amorphous InGaZnO$_4$ with a low mass density of 4.75 g cm⁻³, O atom (of a hydroxyl; neighbours Ga at 1.87 Å (which has 4 O), In at 2.19 Å (6 O), In at 2.60 Å (5 O); H at 0.993 Å; 0.99 Å from the defect) at interstitial H (charge +1; as a hydroxyl; nearest metals Ga at 2.3 Å, Ga at 2.6 Å, In at 2.7 Å, Ga at 2.9 Å and Ga at 3.1 Å), broadening width 1 eV, energies corrected to reproduce the experimental peak in ZnO by r2SCAN with a full core hole (remark: such values missed their lab check; a learned potential made the glass; includes a lasting rearrangement of the glass) -> O K-edge absorption onset at a cross section of 0.25 Mb 533.76 eV, centroid energy of the O K-edge absorption spectrum between 528 and 548 eV 539.72 eV, oxygen K-edge absorption peak energy (1st of 3 peaks) 537.2 eV, energy of the 2nd of 3 maxima in the oxygen K-edge X-ray absorption spectrum 539.9 eV, O K-edge absorption peak energy (3rd of 3 peaks) 544.3 eV
zircon (ZrSiO$_4$), F dopant on an O site next to an Y dopant on a Zr site, lowest formation energy configuration for each q by r2SCAN (remark: not checked against measurements) -> lowest eigenvalue of the elastic dipole tensor in charge state 0 (positive for lattice expansion) 9.4 eV, second-largest principal component of the elastic dipole tensor for charge state 0 (positive if the defect expands the lattice) 10.9 eV, elastic dipole tensor, max. principal value (q = 0, > 0 for expansion) 14.2 eV
aqueous SiF$_3$-N(CH$_3$)$_2$ + H$_3$PO$_4$ reaction (Si–N cleavage, SiCN cluster model), associative attack at 1 molar etchant, with 3 more water molecules included explicitly by ωB97M-V/SMD//B3LYP-D4 (remark: this method missed its lab check; the change with temperature is unreliable; another path, with a much lower barrier, may be taken instead; rough, as its top isn't a saddle; ωB97M-V's Si-N barriers are far below those from measured etch rates) -> Gibbs energy of activation at 80 °C taken as the largest increase from the reactants or any preceding minimum 66.1 kJ mol⁻¹, log10 k (Eyring, per bond, k in s⁻¹, 80 °C, 1 M etchant) 3.1, Gibbs energy of activation at 160 °C taken as the largest increase from the reactants or any preceding minimum 64.5 kJ mol⁻¹, log10 k (Eyring, per bond, k in s⁻¹, 160 °C, 1 M etchant) 5.2
OH⁻(aq) cleavage of the Si-O linkage in SiF$_3$-OAl(OH)$_3$⁻, a cluster representing Al silicate, associative attack at 1 molar etchant, with 3 more water molecules included explicitly by r2SCAN-D4/SMD//B3LYP-D4 (remark: this method missed its lab check; the change with temperature is unreliable; continuum solvation is poor at so high a charge; the metal has fewer neighbors than in many solids, so may react far more easily than its film; the metal may hold too few waters; forms with a further bridge, which can be much lower, were left out) -> log10 k (Eyring, per bond, k in s⁻¹, 80 °C, 1 M etchant) 2.9
amorphous In-Ga oxide (In:Ga = 1:2), O atom (bonded to 1 In and 2 Ga; 3.19 Å from the defect) at an O vacancy holding one H (charge -1; as H on metal; the missing O was bonded to 2 Ga; nearest metals Ga at 1.4 Å, Ga at 1.7 Å, Ga at 2.6 Å, In at 2.9 Å and In at 3.5 Å) by r2SCAN (remark: such values missed their lab check; a learned potential made the glass; metals trap two of the electrons, and in HSE06 such forms are almost never as stable as charge +1) -> C_Q(¹⁷O) 5.24 MHz, quadrupolar asymmetry 0.21
adsorbed Bi monomer at a type-B step (triangular microfacet) on Hf(0001) by transition-state theory on RPBE with PBEsol's prefactor (remark: the same calculation in r2SCAN+rVV10 missed its lab check on barriers; the program warned about an electronic state) -> interlayer mass-transport rate per path, hopping mechanism, downward, at 25 °C 46 s⁻¹, interlayer mass-transport rate per path, hopping mechanism, downward, at 100 °C 5200 s⁻¹, interlayer mass-transport rate per path, hopping mechanism, downward, at 250 °C 1.1e+06 s⁻¹, interlayer mass-transport rate per path, hopping mechanism, downward, at 400 °C 2.2e+07 s⁻¹
Rh(CH$_3$C(O)CHC(CH$_2$)O)(C$_2$H$_4$)$_2$* on Rh(100) by r2SCAN+rVV10//rev-vdW-DF2 (remark: the same calculation in rev-vdW-DF2 missed its lab check; some starts fell apart, so it may be short-lived) -> formation energy relative to Rh(s), CH$_4$(g), H$_2$O(g) and H$_2$(g) 7.44 eV
additional niobium atom in the amorphous TiB$_2$ matrix, inserted into the largest voids, then relaxed, average over sites by r2SCAN (remark: this method missed its lab check; a learned potential made the glass; the glass settled further at some sites; an estimate, as the glass settled further at some sites; single hops understate the barrier to diffusion) -> transition-state solution energy for the easiest hop, relative to bulk niobium 1.66 eV
bare GaN(10-10), reaction SiH3(NiPr2) → SiH3* + NiPr2* (dissociative adsorption), in-plane supercell area of 0.99 nm² by HSE06-D3(BJ)//r2SCAN+rVV10 -> theoretical energy gap of the unreacted thin slab including surface states 2.82 eV, ε$_{HOMO}$ of the starting slab relative to the vacuum level -6.30 eV, position of the initial slab's lowest empty electronic state relative to E$_{vac}$ -3.49 eV
antipolar o-ZrO$_2$ (Pbca) doped with 6.25 cat.% La and with F on 3.12% of the anion sites, zero pressure, one Zr$_{30}$La$_2$O$_{62}$F$_2$ SQS by r2SCAN+rVV10 -> effective coordination number of La 7.0, average bond length l$_{av}$ of La 2.375 angstrom, effective coordination number of Zr 6.8, average bond length l$_{av}$ of Zr 2.152 angstrom, effective coordination number of O 3.4, average bond length l$_{av}$ of O 2.156 angstrom
product complex of the gas-phase protolysis Ta((CH3)3CN)(N(CH3)2)3 + HI → Ta((CH3)3CN)(N(CH3)2)2I + HN(CH3)2, singlet spin state by ωB97X-D3(BJ) -> d(Ta–N) for the bond broken by the reaction 2.42 angstrom, Ta-N MBO (bond broken on reaction) 0.34, d(H–I) for the bond broken by the reaction 2.93 angstrom, H-I MBO (bond broken on reaction) 0.00, r(Ta–I) for the bond made in the reaction 2.80 angstrom, Mayer bond order of the new Ta–I bond made by the reaction 0.87
Pt-Al compound PtAl$_2$ (Fm$\bar{3}$m, cubic), interstitial F atom, energetically preferred site: F bonded to 2 Al, host Pt pushed off lattice sites, F from HF, H$_2$ released by r2SCAN+rVV10 on rescaled r2SCAN geometries (remark: not checked against measurements; the lowest interstitial has a host atom off its site, which may take a high barrier to reach; in the undisturbed crystal it would dissolve less, bind to vacancies more strongly and perhaps move faster) -> dissolution energy neglecting zero-point vibrations 0.36 eV, solution energy including r2SCAN zero-point energy 0.30 eV
amorphous indium zinc oxide with an atomic In:Zn ratio of 1:2, O atom (bonded to 1 In and 3 Zn; 3.22 Å from the defect) at an O vacancy (charge +2; the missing O was bonded to 2 In and 2 Zn; nearest metals Zn at 1.7 Å, In at 2.2 Å, In at 2.3 Å, Zn at 2.9 Å and Zn at 3.2 Å) by r2SCAN (remark: such values missed their lab check; a learned potential made the glass) -> C_Q(¹⁷O) -2.33 MHz, quadrupolar asymmetry 0.45
isolated slab with 6 metal-atom layers built from bulk ferroelectric Pca21 ZrO$_2$ in the (100) orientation, polar axis c, 1×2 cell, bare, doped with 1 Al for Zr and 1 interstitial H per 51 Å² cell, dopants in the middle layers by r2SCAN+rVV10 (remark: not checked against measurements; the doped film is only metastable) -> average bond-vector change from doping in the 1-from-surface cation layer, both-face mean 0.07 angstrom, average bond-vector change from doping in the 2-from-surface cation layer, both-face mean 0.13 angstrom, average bond-vector change from doping in the 3-from-surface cation layer, both-face mean 0.17 angstrom
Al2O3 on As-terminated In0.5Ga0.5As(001), As dangling bond (backed by one Al, one Ga and one In) with O in place of the As (charge 0; 0.7 Å into the In0.5Ga0.5As from the interface; nearest its centre are O at 0.0 Å, Al at 1.7 Å and Ga at 1.8 Å) in a stack by PBEsol on HSE06 geometries (remark: atoms' shifts narrowly missed their lab check; one small model of the interface; the alloy is an ordered stand-in) -> initial-state shift in the 2p binding energy of one aluminum atom caused by the defect centered 1.7 Å away -0.65 eV, initial-state shift in the 2p binding energy of one gallium atom caused by the defect centered 1.8 Å away -0.37 eV, initial-state shift in the 1s binding energy of one oxygen atom caused by the defect centered 2.9 Å away -0.31 eV, defect-induced O 1s BE shift without final-state effects (one atom 3.0 Å from the defect center, lower signed value of the 2 site types there) -0.29 eV, defect-induced O 1s core-level binding energy shift (initial-state approximation, single atom at 3.0 Å from the defect centre, higher-valued of 2 groups there) -0.23 eV, initial-state shift in the 1s binding energy of one oxygen atom caused by the defect centered 3.3 Å away -0.11 eV
InN (P63mc) with Sn on 2.78% of the In sites (8.9×10²⁰ cm⁻³), periodic array of neutral dopants, at the undoped r2SCAN lattice, no spin-orbit coupling by HSE06 on r2SCAN geometries (remark: not checked against measurements) -> impurity scattering potential for electrons (rms matrix element times cell volume) at q = 0.55 Å⁻¹ and 1.44 eV from the conduction band edge 43 eV Å³
layered Ruddlesden-Popper perovskite Ca$_5$Hf$_4$O$_{13}$, stress-free crystal, space group 36 (Cmc21), undistorted RP cell directions, a no longer than b by LDA (remark: the same calculation in PBEsol on the r2SCAN+rVV10 structure missed its lab check) -> electronic contribution to the permittivity along a 4.37, ε$_∞$ (E ∥ b) 4.37, optical dielectric constant along the c axis 4.28
monoclinic (P21/c) ZrO2 with Ca on 6.25% of the cation sites and compensating vacancies on 3.12% of the O sites, clamped to the polar phase's (001) plane at 0% biaxial strain, in its own lowest orientation, one quasi-random Zr30Ca2O62 cell by PBEsol (remark: not checked against measurements; the polar phase is strongly distorted) -> relative energy (polar Pca2_1 film = 0) -28.9 meV per formula unit
N diffusion along the (21-31) twin boundary in hcp Ru by RPBE (remark: the same calculation in r2SCAN missed its lab check) -> activation energy for migration of interstitial N along [$\bar{1}$2$\bar{1}$$\bar{3}$] 0.55 eV, migration barrier of the interstitial N (in the plane, perpendicular to [-12-1-3]) 1.20 eV
Cl-adsorbed InP(110) (θ = 1.4 Cl/nm², initially adsorbate-free surface), reaction HCl(g) → Cl(surface) + 1/2 H2(g), surface area of 1.47 nm² per cell by RPBE//r2SCAN+rVV10 (remark: r2SCAN+rVV10 missed its lab check on metals; a rebuilt layer, which a real surface needn't reach) -> integral reaction energy at this coverage, averaged from zero coverage -0.55 eV
ordered Hf$_{0.5}$Zr$_{0.5}$O$_2$ (Pc, monoclinic), Al dopant on a Zr site next to a F dopant on an O site, polar orthorhombic phase, Hf and Zr in alternate (001) planes, charge +1, spin 1/2, on the O site with 2 Hf and 1 Zr at a mean 2.11 Å, about C1 symmetry, nucleus: O with 2 Zr at 2.00 to 2.25 Å and 1 Hf at 2.13 Å, 2.78 Å from the atom with the most spin by PBEsol on HSE06 geometries (remark: a lower, rearranged state exists) -> isotropic hyperfine parameter a for ¹⁷O -4.60 MHz, anisotropic part b of the ¹⁷O hyperfine interaction (A∥ = a$_{iso}$ + 2b) -7.89 MHz, electric quadrupole interaction constant eQV_zz/h of O-17 1.37 MHz, Voronoi spin population of the atom 0.049 electrons
amorphous-phase Ga$_2$O$_3$, O atom (of those within 4 Å) whose 1s level changes most at an O vacancy (charge +2) by LAK with a full core hole on r2SCAN geometries (remark: such values missed their lab check; a learned potential made the glass; some sites aren't minima in HSE06; some sites include a lasting rearrangement of the glass) -> arithmetic mean of the oxygen K-edge onsets of 39 sites (defined at 0.25 Mb, 1 eV spectral broadening, energy axis calibrated with the measured ZnO peak) 532.53 eV, O K-edge onset (σ = 0.25 Mb, 1 eV broadening, calibrated to expt. ZnO peak, min. of 39 sites) 530.34 eV, O K-edge XANES onset energy (maximum across 39 sites, 0.25 Mb cross-section criterion, 1 eV broadening, energy scale aligned with the measured ZnO peak) 533.39 eV, SD (1σ) of the O K-edge XANES onset energy over 39 sites 0.56 eV, photon energy at which the O K-edge absorption cross-section rises to 0.25 Mb (mean of the 34 sites where the absorber is bonded to 3 Ga, 1 eV broadening, calibrated on the experimental ZnO peak) 532.65 eV, photon energy at which the O K-edge absorption cross-section rises to 0.25 Mb (mean of the 3 sites where the absorber is bonded to 4 Ga, 1 eV broadening, calibrated on the experimental ZnO peak) 532.25 eV
the reaction HCOOH* → HCOO* + H* on Mo(110) precovered with 1.8 CH2CHCHCH2 per nm², 1.12 nm² cell by harmonic transition-state theory on rev-vdW-DF2 (remark: this method missed its lab check on clean surfaces' barriers; the layer has a lower arrangement that the search missed) -> log10 k$_f$(200 °C) in s⁻¹ 9.2, log10 k$_f$(300 °C) in s⁻¹ 9.9, log10 k$_f$(400 °C) in s⁻¹ 10.4, log10 of the site-normalized backward rate constant in s⁻¹ at unit coverages, 300 °C -3.6
amorphous indium zinc oxide with an atomic In:Zn ratio of 1:5, O atom (of a hydroxyl; neighbours Zn at 2.04 Å (which has 4 O), Zn at 2.05 Å (4 O), In at 2.14 Å (5 O); H at 0.979 Å; 0.98 Å from the defect) at interstitial H (charge +1; as a hydroxyl; nearest metals In at 2.5 Å, Zn at 2.5 Å, Zn at 2.6 Å, Zn at 2.8 Å and Zn at 2.8 Å), broadening width 1 eV, energies corrected to reproduce the experimental peak in ZnO by r2SCAN with half a core hole (remark: not checked against measurements; a learned potential made the glass; includes a lasting rearrangement of the glass) -> O K-edge XANES peak cross-section (only peak) 1.59 Mb